DFT results

Crystal, Space group, Case, Functional, Remark, Result
NiAgCu₂, "I4/mmm, No. 139", -, EAM (force field), -, volume 13.3 Å³/atom
lithium sodium carbonate, "P-62m, No. 189", "Cl atom occupying an O lattice site (5-fold site), substitution level 1/18", r2SCAN+D4, -, substitution energy 3.68 eV
Nb₂In₅(100), "P4/mbm, No. 127", 15.0 Å thin film, PET-OMAD-S (machine-learned potential), -, surface energy 1.39 J/m2
Y₂IrPd₃Ga₄, "P-4m2, No. 115", "neutral Ga vacancy (site 3 of 3), 30-atom cell, chemical potentials of the pure elements", DFT-HSE06, doubtful: it includes the strain energy of another functional's geometry, defect formation energy 1.93 eV
Pd₅Zn₂Si, "Pbam, No. 55", -, DFT-r2SCAN, -, volume 14.1 Å³/atom
PtAu₃(110), "Pmmm, No. 47", 11.6 Å thin film, DFT-HSE06, doubtful: it includes the strain energy of another functional's geometry, surface energy 1.00 J/m2
Sc₅Ru₄Rh(110), "P4/mmm, No. 123", 9.0 Å thin film, DFT-PBEsol, -, surface energy 2.06 J/m2
RbKFe2Se4, C2, "Ni substituting for Fe (site 2 of 2), 1 in 8", DFT-HSE06, -, calculated widest gap near the Fermi level 1.406 eV; calculated gap between filled and empty levels 1.406 eV; net spin moment of the cell 2 μB; largest spin moment on one atom 3.729 μB
discandium carbide, "P-3m1, No. 164", "Ca atom occupying a Sc lattice site, substitution level 1/18", rSCAN, -, density of states within about 0.4 eV of the Fermi level 0.724 states/eV per atom
CrNiP, Pnma, -, HSE12s, not the ground state, density of states within about 0.4 eV of the Fermi level 0.140 states/eV per atom; spin polarisation near the Fermi level 39.78 %; largest spin moment on one atom 3.249 μB
MgHfBi(100), "P4/nmm, No. 129", 6.5 Å thin film, DFT-r2SCAN, -, density of states within about 0.2 eV of the Fermi level 0.611 states/eV per atom
Ag₂HgGeS₃Se(010), "Cm, No. 8", 4.0 Å thin film, DFT-HSE06, -, calculated band gap 2.83 eV
La2Ag3Cu2, C2/m, "neutral N interstitial, 28-atom cell", vdW-DF-C09, -, density of states within about 0.4 eV of the Fermi level 0.564 states/eV per atom
L12 uranium trialuminide, -, "neutral Al vacancy, cell size N_atoms = 32", DFT-PBEsol, -, mean outward shift of the defect site's first shell of neighbours 0.003 Å; largest shift of a host atom 0.050 Å
MgRuCoSi(110), "F-43m, No. 216", 6.2 Å thin film, r2SCAN+rVV10, -, density of states within about 0.2 eV of the Fermi level 0.797 states/eV per atom
VCo₉Al₂, "P4/mmm, No. 123", "neutral Al-on-vanadium antisite, 48-atom cell, chemical potentials of the pure elements", optPBE-vdW, doubtful: it includes the strain energy of another functional's geometry, defect formation energy 0.08 eV